First-principles data

Crystal	Symmetry	Method	Density of states within about 0.4 eV of the Fermi level [states/eV per atom]
Pd7Nb6	R-3m	r2SCAN+rVV10	1.018